According to HSE06 at r2SCAN's lattice, O on As's site next to Si on Al's site in zinc-blende AlAs (F-43m) (charge +1, C3v symmetry) has an O–Al separation averaged over 3 neighbours of the defect's oxygen atom (64-site supercell, single-k-point sampling) of 1.915 Å and a Si–As separation averaged over 3 neighbours of the defect's silicon atom (64-site supercell, single-k-point sampling) of 2.369 Å.